Simulation summary

With DFT (r2SCAN), we obtain for a Ga atom (bonded to 4 O; 3.56 Å from the defect) at interstitial H (charge +1; as a hydroxyl; nearest metals In at 2.6 Å, In at 2.6 Å, In at 3.0 Å, Ga at 3.0 Å and Zn at 3.3 Å) in low-density non-crystalline InGaZnO4 (mass density 4.75 g/cm³) (remark: not checked against measurements; a learned potential made the glass; without the cell's charged background, about 0.2 eV higher per unit of positive charge; with the core hole its sign may differ) an initial-state Ga 1s core-level shift (CLS) from the mean Ga binding energy in the defect-free film of -0.10 eV and an initial-state Ga 1s core-level binding energy shift relative to the same atom in the defect-free structure of 0.18 eV.